{"formula": "amorphous Si₃N₄ with 4.3×10¹⁴ cm⁻² NH₂ and 4.3×10¹⁴ cm⁻² NH", "case": "reaction N-H* + HfI4 → N-HfI3* + HI at a full inhibitor layer of butanal (bound by butanal → C4H8O*; 0.9 per nm²), 1.16 nm² surface unit cell, gas-phase pressure of 10 Pa", "xc": "transition-state theory on r2SCAN+rVV10", "remark": "not checked against measurements; its edge-sharing tetrahedra may be unusually reactive; one patch of a glass that a learned potential made; the slab has a lower form; with estimated vibrations", "Arrhenius parameter Ea for the rate constant from the adsorbed state at 250 °C [eV]": 0.52, "log10 of the frequency factor for reaction of the adsorbed molecule in s⁻¹ at 250 °C": 13.1, "base-10 logarithm of the unimolecular rate constant from the adsorbed state in s⁻¹ at 250 °C": 8.1, "log10 of the reaction probability at 250 °C": 0.0}
{"formula": "clean Cu(111)", "case": "reaction [C4H9S]* + Si2Cl6 → Cl* + [C4H9S]Si(SiCl3)Cl2 at a full inhibitor layer of butanethiol (bound by BuSH → C4H9S* + ½ H2; 6.1 per nm²), less one molecule per cell,, 1.48 nm² surface unit cell, gas-phase pressure of 10 Pa", "xc": "transition-state theory on r2SCAN+rVV10", "remark": "not checked against measurements; with estimated vibrations", "Arrhenius parameter Ea for the rate constant from the adsorbed state at 400 °C [eV]": 2.08, "log10 of the frequency factor for reaction of the adsorbed molecule in s⁻¹ at 400 °C": 13.0, "base-10 logarithm of the unimolecular rate constant from the adsorbed state in s⁻¹ at 400 °C": -2.5, "log kb (base 10, backward reaction, s⁻¹) at 400 °C": 1.6, "log10 of the reaction probability at 400 °C": -16.2}
{"formula": "OH-terminated amorphous SiO₂ (4.1 OH nm⁻²)", "case": "reaction O-H* + HfCp(NMe2)3 → O-Hf(C5H5)(NMe2)2* + HNMe2 (HfCp(NMe2)3 = (cyclopentadienyl)tris(dimethylamido)hafnium) at a full inhibitor layer of pivalic acid (bound by tBuCOOH + OH* → C5H9O2* + H2O; 2.8 per nm²), 1.45 nm² surface unit cell, gas-phase pressure of 10 Pa", "xc": "transition-state theory on ωB97M-V//r2SCAN+rVV10", "remark": "not checked against measurements; a spectator ligand has slipped on or left its metal; one patch of a glass that a learned potential made; the slab has a lower form; with estimated vibrations", "Arrhenius parameter Ea for the rate constant from the adsorbed state at 250 °C [eV]": 1.40, "base-10 logarithm of the unimolecular rate constant from the adsorbed state in s⁻¹ at 250 °C": -4.4, "log kb (base 10, backward reaction, s⁻¹) at 250 °C": 7.9, "log10 of the reaction probability at 250 °C": -14.3}
{"formula": "Cu₂O(100) with 5.6 bridging OH per 100 Å² (model for the native oxide on copper)", "case": "reaction [C4H9O3P]H* + Ru(EtCp)2 → [C4H9O3P]Ru(EtCp)* + EtCpH (Ru(EtCp)2 = bis(ethylcyclopentadienyl)ruthenium) at a full inhibitor layer of butylphosphonic acid (bound by BuPO3H2 + OH* → PC4H10O3* + H2O; 5.6 per nm²), 1.43 nm² surface unit cell, gas-phase pressure of 10 Pa", "xc": "transition-state theory on HSE06-D3(BJ)//r2SCAN+rVV10", "remark": "not checked against measurements; a surface atom is drawn up, over an unknown barrier; crowded by its periodic images; from a constrained structure, not a true saddle; with estimated vibrations", "Arrhenius parameter Ea for the rate constant from the adsorbed state at 250 °C [eV]": 8.53, "base-10 logarithm of the unimolecular rate constant from the adsorbed state in s⁻¹ at 250 °C": -68.2}
{"formula": "OH-terminated amorphous Al₂O₃ (7.2 OH nm⁻²)", "case": "reaction [C2H5S2]* + MoO2Cl2 → Cl* + [C2H5S2]MoO2Cl at a full inhibitor layer of 1,2-ethanedithiol (bound by ethanedithiol + OH* → C2H5S2* + H2O; 2.7 per nm²), 1.11 nm² surface unit cell, gas-phase pressure of 10 Pa", "xc": "transition-state theory on ωB97M-V//r2SCAN+rVV10", "remark": "not checked against measurements; an unconfirmed saddle; one patch of a glass that a learned potential made; the slab has a lower form; with estimated vibrations", "Arrhenius parameter Ea for the rate constant from the adsorbed state at 400 °C [eV]": 0.57, "base-10 logarithm of the unimolecular rate constant from the adsorbed state in s⁻¹ at 400 °C": 8.9, "log10 of the reaction probability at 400 °C": -2.0}
{"formula": "hydroxylated ZrO₂(1̄11) in the monoclinic phase, with 4.5 bridging OH/nm²", "case": "reaction O-H* + Mo(PhEt)2 → O-Mo(PhEt)(PhEt·H)* (Mo(PhEt)2 = bis(ethylbenzene)molybdenum), 1.33 nm² surface unit cell, gas-phase pressure of 10 Pa", "xc": "transition-state theory on r2SCAN+rVV10", "remark": "this method missed its lab check on sticking probabilities; a lower path may exist; with estimated vibrations", "Arrhenius parameter Ea for the rate constant from the adsorbed state at 250 °C [eV]": 1.31, "log10 of the frequency factor for reaction of the adsorbed molecule in s⁻¹ at 250 °C": 13.1, "base-10 logarithm of the unimolecular rate constant from the adsorbed state in s⁻¹ at 250 °C": 0.5, "log kb (base 10, backward reaction, s⁻¹) at 250 °C": 6.1, "log10(forward TOF / s⁻¹) at 250 °C, without the back reaction": -3.6}
{"formula": "OH-terminated amorphous TiO₂ (4.1 OH nm⁻²)", "case": "reaction O-H* + MoOF4 → O-MoOF3* + HF, 1.46 nm² surface unit cell, gas-phase pressure of 10 Pa", "xc": "transition-state theory on HSE06-D3(BJ)//r2SCAN+rVV10", "remark": "r2SCAN+rVV10 missed its lab check on sticking probabilities; one patch of a glass that a learned potential made", "Arrhenius parameter Ea for the rate constant from the adsorbed state at 250 °C [eV]": 0.51, "base-10 logarithm of the unimolecular rate constant from the adsorbed state in s⁻¹ at 250 °C": 7.8, "log kb (base 10, backward reaction, s⁻¹) at 250 °C": 10.6, "log10 of the reaction probability at 250 °C": 0.0}
{"formula": "clean W(110)", "case": "reaction [C2H5S]* + MoCl5 → Cl* + [C2H5S]MoCl4 at a full inhibitor layer of ethanethiol (bound by EtSH → C2H5S* + ½ H2; 6.1 per nm²), 1.48 nm² surface unit cell, gas-phase pressure of 10 Pa", "xc": "transition-state theory on rev-vdW-DF2//r2SCAN+rVV10", "remark": "not checked against measurements; each molecule is taken to wait as the bound ion; the adsorbed precursor is ionized, so this holds only at about one per cell; with estimated vibrations", "Arrhenius parameter Ea for the rate constant from the adsorbed state at 400 °C [eV]": 2.19, "base-10 logarithm of the unimolecular rate constant from the adsorbed state in s⁻¹ at 400 °C": -5.0}
{"formula": "clean Ru(0001)", "case": "reaction HfCpCl3 → C5H4Cl3Hf* + H* (by C-H scission; HfCpCl3 = trichloro(cyclopentadienyl)hafnium) at a full inhibitor layer of butanethiol (bound by BuSH → C4H9S* + ½ H2; 5.7 per nm²), less one molecule per cell,, 1.57 nm² surface unit cell, gas-phase pressure of 10 Pa", "xc": "transition-state theory on optB88-vdW//r2SCAN+rVV10", "remark": "not checked against measurements; an unconfirmed saddle; with estimated vibrations", "Arrhenius parameter Ea for the rate constant from the adsorbed state at 250 °C [eV]": 1.22, "base-10 logarithm of the unimolecular rate constant from the adsorbed state in s⁻¹ at 250 °C": 0.2, "log kb (base 10, backward reaction, s⁻¹) at 250 °C": 9.6, "log10 of the reaction probability at 250 °C": -11.6}
{"formula": "Si(110) surface with each topmost Si atom capped by one hydrogen atom", "case": "reaction PH2(tBu) → PH(tBu)* + H* (opening one of the surface's Si-Si bonds; PH2(tBu) = (tert-butyl)phosphine), 1.25 nm² surface unit cell, gas-phase pressure of 10 Pa", "xc": "transition-state theory on optB88-vdW//r2SCAN+rVV10", "remark": "r2SCAN+rVV10 missed its lab check on sticking probabilities", "Arrhenius parameter Ea for the rate constant from the adsorbed state at 250 °C [eV]": 1.54, "base-10 logarithm of the unimolecular rate constant from the adsorbed state in s⁻¹ at 250 °C": -3.1, "log kb (base 10, backward reaction, s⁻¹) at 250 °C": 1.5, "log10(forward TOF / s⁻¹) at 250 °C, without the back reaction": -11.6}
{"formula": "OH-terminated amorphous HfO₂ (6.7 OH nm⁻²)", "case": "reaction [C4H10N]* + HfCp(NMe2)3 → NMe2* + [C4H10N]Hf(C5H5)(NMe2)2 (HfCp(NMe2)3 = (cyclopentadienyl)tris(dimethylamido)hafnium) at a full inhibitor layer of butylamine (bound by BuNH2 + OH* → C4H10N* + H2O; 4.2 per nm²), less one molecule per cell,, 1.19 nm² surface unit cell, gas-phase pressure of 10 Pa", "xc": "transition-state theory on ωB97M-V//r2SCAN+rVV10", "remark": "not checked against measurements; from a constrained structure, not a true saddle; one patch of a glass that a learned potential made; the constraint may raise the top; with estimated vibrations", "Arrhenius parameter Ea for the rate constant from the adsorbed state at 250 °C [eV]": 1.01, "base-10 logarithm of the unimolecular rate constant from the adsorbed state in s⁻¹ at 250 °C": -1.7, "log10 of the reaction probability at 250 °C": -12.8}
{"formula": "bare Co(0001)", "case": "reaction Ru(tmm)(CO)3 → C7H5O3Ru* + H* (by C-H scission; Ru(tmm)(CO)3 = tricarbonyl(trimethylenemethane)ruthenium) at a full inhibitor layer of butanethiol (bound by BuSH → C4H9S* + ½ H2; 6.1 per nm²), 1.47 nm² cell, gas at 10 Pa", "xc": "transition-state theory on rev-vdW-DF2//r2SCAN+rVV10", "remark": "not checked against measurements; from a constrained structure, not a true saddle; the inhibitors move aside, over an unknown barrier; the top may be a constrained point on the way into the layer; with estimated vibrations", "Arrhenius parameter Ea for the rate constant from the adsorbed state at 250 °C [eV]": 6.75, "base-10 logarithm of the unimolecular rate constant from the adsorbed state in s⁻¹ at 250 °C": -52.6, "log10 of the reaction probability at 250 °C": -69.0}